Q: What does HSE06 on r2SCAN geometries give for an H atom (neighbours Zn at 1.71 Å (which has 3 O), In at 1.82 Å (4 O); nearest O at 2.59 and 2.68 Å) at an O vacancy holding two H (charge 0; as two H on metals; the missing O was bonded to 2 In, 1 Ga and 1 Zn; nearest metals In at 2.1 Å, Zn at 2.2 Å, Ga at 2.3 Å, In at 2.6 Å and Zn at 3.0 Å) in amorphous-phase InGaZnO4 (remark: such values missed their lab check, which had only other elements; a learned potential made the glass)?
A: The quadrupole coupling C_Q of ²H is 0.074 MHz and the field-gradient asymmetry η is 0.25.

Task: estimate the a mean-field microkinetic model on RPBE//rev-vdW-DF2 (worse than guessing on published processes) result for thermal ALD of CoSi on Co/Si-terminated CoSi(100) from Co(tmeda)Cl2, then Si2H6 (doses: 10 Pa for 2 s then 100 Pa for 10 s, with 5 s purges, tmeda: tetramethylethylenediamine) (remark: this model missed its lab check; growth from the precursor alone may be false; the precursor already loosens a ligand as it lands; the model has no sink for the precursor's carbon, so any that stays limits growth; some by-products' volatility is assumed; self-limited growth, off the film's composition; the amount may depend on the film's assumed reach).
Answer: net Co growth per cycle (200 °C) 13 atoms/nm², net Si growth per cycle (200 °C) 25 atoms/nm², net Co growth per cycle (300 °C) 12 atoms/nm², net Si growth per cycle (300 °C) 24 atoms/nm², net Co growth per cycle (400 °C) 16 atoms/nm² and net Si growth per cycle (400 °C) 32 atoms/nm²

Task: estimate the HSE result for F interstitial migration in GaN (path: the lowest for long-range travel along one line, charge -1) (remark: not checked against measurements).
Answer: migration barrier 1.96 eV

Q: What does PBE0-D3(BJ) give for the gas-phase reaction Si(NMe2)(OMe)3 → SiH(OMe)3 + MeN=CH2 (remark: not checked against measurements; a structure keeps a stray imaginary mode)?
A: The activation enthalpy at 298 K (one step) is 319.9 kJ/mol and the activation entropy at 298 K and 1 bar (one step) is -16 J/(mol K).

Task: estimate the ωB97M-V//r2SCAN+rVV10 result for the reaction O-H* + W(NtBu)2(NMe2)2 → O-W(NtBu)2(NMe2)* + HNMe2 (first ligand exchange) on α-Al2O3(0001), hydroxylated, 15.3 bridging OH groups/nm² (in-plane supercell area 1.37 nm²) (remark: r2SCAN+rVV10 missed its lab check on barriers; a lower path may exist; other bonds change too).
Answer: reverse barrier (from the adsorbed products) 0.59 eV

Task: estimate the GGA-PBEsol result for non-polar orthorhombic HfO2 (space group Pbcn) doped with 3.12 cat.% Sr and charge-balanced by oxygen vacancies on 1.56% of oxygen sites (εxx = εyy = -2% referred to the polar phase's (001) plane, this phase's own lowest-energy orientation, one SQS realization, Hf31SrO63) (remark: not checked against measurements).
Answer: energy relative to the polar Pca21 film 43.8 meV per formula unit

Q: What does rev-vdW-DF2 give for Al(N(CH3)2)(iPr-amd) adsorbed on Al/Co-terminated CoAl(110) (iPr-amd: N,N'-diisopropylacetamidinate) (remark: this method missed its lab check)?
A: The formation energy (against Al(s), CH4(g), NH3(g) and H2(g)) is 4.76 eV.

Q: What does r2SCAN on HSE06 geometries give for the O_i-V_Si associate in Si (charge +1, spin 1/2, about C2v symmetry, nucleus: Si with 4 Si at 2.36 to 2.37 Å, 5.76 Å from the atom with the most spin, mean of 2 alike)?
A: The net spin on the atom (in its Voronoi cell) is 0.004 electrons.